DFT results

Calculations on a (0 1 0) slab of WTa3O8 (Cmmm, no. 65) (film 10.6 angstroms in thickness) with DFT (PBE) yield a D(E) averaged from about 0.2 eV below to about 0.2 eV above EF of 0.537 states/eV per atom.